First-principles data

crystal	symmetry	functional	remark	result
Fe1 Ge1 Mn1 V1	F-43m	DFT-r2SCAN	-	⟨q_Bader⟩(V) 0.98 e; ⟨q_Bader⟩(Mn) -0.16 e; ⟨q_Bader⟩(Fe) -0.43 e; ⟨q_Bader⟩(Ge) -0.38 e
Al12 Re1	Im-3	DFT-r2SCAN	-	Fermi-level DOS projected onto Re 5d orbitals (per eV per Re atom) 0.28; Fermi-level DOS projected onto Al 3p orbitals (per eV per Al atom) 0.13
Nb14 Ta1 V1	P4/mmm	DFT-r2SCAN	-	Fermi-level DOS projected onto Ta 5d orbitals (per eV per Ta atom) 1.09; Fermi-level DOS projected onto Nb 4d orbitals (per eV per Nb atom) 1.02; Fermi-level DOS projected onto V 3d orbitals (per eV per V atom) 0.76
CsRb2CeF6	P21/c	r2SCAN+U	-	average Bader volume of Cs 37.3 Å^3; average Bader volume of Rb 27.6 Å^3; average Bader volume of Ce 18.7 Å^3; average Bader volume of F 19.3 Å^3
Co1 F6 Hg1 Ni1	P-31c	r2SCAN+U	-	mean Ni spin moment together with the spin it induces in its surroundings 2 Bohr magnetons; mean Co spin moment together with the spin it induces in its surroundings 3 Bohr magnetons
La4RuIn2	P21/m	DFT-r2SCAN	-	n(In 5s) per atom summed over filled states 1.2; mean energy of the filled indium 5s states measured from the Fermi level -5.41 eV; n(In 5p) per atom summed over filled states 2.2; mean energy of the filled indium 5p states measured from the Fermi level -1.41 eV
alpha-EuB3O6	-	DFT-r2SCAN	-	n(Eu 5d) per atom summed over filled states 1.1; normalized first moment of the occupied Eu 5d projected density of states about the VBM -3.49 eV; n(Eu 4f) per atom summed over filled states 6.2; normalized first moment of the occupied Eu 4f projected density of states about the VBM -1.40 eV; n(B 2p) per atom summed over filled states 1.1; normalized first moment of the occupied B 2p projected density of states about the VBM -5.76 eV
Ba6NiPt2	C2/m	r2SCAN+rVV10	-	Re(ε) at 633 nm -1.3; absorptive part ε_2 of the complex permittivity for 633 nm light 8.3
Ac2 Mg1 Yb1	Fm-3m	DFT-r2SCAN	-	heat of formation -0.07 eV/atom
Ru1 Sb1 Te1	Pmn21	DFT-r2SCAN	-	Ru-site V_zz 7.65 ×10²¹ V/m²; Ru-site field-gradient asymmetry parameter 0.65; absolute value of the nuclear quadrupole coupling constant of ruthenium 85.1 MHz; position of the highest-frequency peak in the ruthenium NQR spectrum 23.9 MHz; Sb-site V_zz -29.5 ×10²¹ V/m²; Sb-site field-gradient asymmetry parameter 0.72
LaAu4InAl2	R-3m	DFT-r2SCAN	-	La-site V_zz -1.37 ×10²¹ V/m²; La-site field-gradient asymmetry parameter 0.00; absolute value of the nuclear quadrupole coupling constant of lanthanum 6.84 MHz; position of the highest-frequency peak in the lanthanum NQR spectrum 1.47 MHz; In-site V_zz -0.90 ×10²¹ V/m²; In-site field-gradient asymmetry parameter 0.00
Fe6 Ge2 N1	P4/mmm	DFT-r2SCAN	-	absolute value of the nuclear quadrupole coupling constant of nitrogen 0.128 MHz; position of the highest-frequency peak in the nitrogen NQR spectrum 0.096 MHz
Au1 Ba2 In7	P4mm	DFT-r2SCAN	-	n(Ba 5p) per atom summed over filled states 6.0; mean energy of the filled barium 5p states measured from the Fermi level -14.03 eV; n(Au 5d) per atom summed over filled states 9.6; mean energy of the filled gold 5d states measured from the Fermi level -4.71 eV; n(In 5s) per atom summed over filled states 1.2; mean energy of the filled indium 5s states measured from the Fermi level -5.50 eV
Ga1 La2 Mn1 O6	P21/c	r2SCAN+U	-	elastic stiffness constant C44 86.7 GPa; elastic stiffness constant C55 89.6 GPa; elastic stiffness constant C66 78.2 GPa; elastic stiffness constant C15 -27.8 GPa; elastic stiffness constant C25 -3.9 GPa; elastic stiffness constant C35 -2.4 GPa
MgPt2Sn2	Pmmn	DFT-r2SCAN	-	reflectivity (450 nm) 48 %; reflectivity (550 nm) 60 %; reflectivity (633 nm) 64 %; reflectivity (650 nm) 65 %
IrPSe	P21/c	DFT-r2SCAN	-	average Bader volume of Ir 17.5 Å^3; average Bader volume of P 14.6 Å^3; average Bader volume of Se 19.3 Å^3
Al2 Co6 Y3	Im-3m	DFT-r2SCAN	-	density 6.33 g/cm^3
Cl1 Gd1 H2 O2	P21/m	DFT-r2SCAN	-	Curie-Weiss temperature θ_CW -2.2 K
Ag5 La1 S4	C2/m	DFT-r2SCAN	-	effective mass of electrons at an angle of 2° to the crystallographic c axis 0.12 mₑ; m_e* along b 0.19 mₑ; m_n* at 2° to the bc-plane normal 0.21 mₑ
Cl3 Gd1 La1	C2/m	r2SCAN+rVV10	-	mean atomic volume 28.4 A^3/atom
Bi1 C2 Hf4 S1	P-6m2	DFT-r2SCAN	-	C-site V_zz 0.27 ×10²¹ V/m²; C-site field-gradient asymmetry parameter 0.00; Bi-site V_zz -41.7 ×10²¹ V/m²; Bi-site field-gradient asymmetry parameter 0.00; absolute value of the nuclear quadrupole coupling constant of bismuth 426 MHz; position of the highest-frequency peak in the bismuth NQR spectrum 71.0 MHz
Mo1 Ru1 Ti3	Cmcm	DFT-r2SCAN	-	heat of formation -0.35 eV/atom
HgGe2S4	I4/m	r2SCAN+rVV10 shifted to the HSE06 gap	-	n_o(589 nm) 2.40; refractive index n_c at 589 nm 2.78
Ho1 N5 Y4	I4/mmm	DFT-HSE06	4f levels left out	calculated lowest direct bandgap 1.17 eV
Cr1 O4 Ti1	C2/m	DFT-HSE06	-	calculated electronic band gap 2.08 eV
HfHCl3	Ima2	DFT-HSE06	-	calculated electronic band gap 4.93 eV
Na3 Np1 O6 Sr2	C2/m	DFT-r2SCAN	-	conduction-band effective mass at 3° from the a axis 9.8 mₑ; m_e* along b 16 mₑ
Tl4As2O7	P-3m1	r2SCAN shifted to the HSE06 gap	-	n_o(589 nm) 2.21; refractive index n_c at 589 nm 2.20
Mn2 Ni3 Rh3	Pmmm	DFT-r2SCAN	-	elastic stiffness constant C11 279 GPa; elastic stiffness constant C12 149 GPa; elastic stiffness constant C13 163 GPa; elastic stiffness constant C22 287 GPa; elastic stiffness constant C23 159 GPa; elastic stiffness constant C33 254 GPa
Eu1 Fe4 K1 P4	P4/mmm	DFT-r2SCAN	-	maximum ρλ over the transport axes 97.1 ×10⁻¹⁶ Ω m²
In1 Sb1 V6	Pm-3	DFT-r2SCAN	-	imaginary dielectric function ε_2 (interband only) at 0.5 eV 66; imaginary dielectric function ε_2 (interband only) at 0.75 eV 45; imaginary dielectric function ε_2 (interband only) at 1 eV 38; imaginary dielectric function ε_2 (interband only) at 1.25 eV 34; imaginary dielectric function ε_2 (interband only) at 1.5 eV 28; imaginary dielectric function ε_2 (interband only) at 2 eV 27
Sb1 Sc7	Fm-3m	DFT-r2SCAN	-	NN Sc–Sb separation 3.24 Å; shortest Sc–Sc bond length 3.24 Å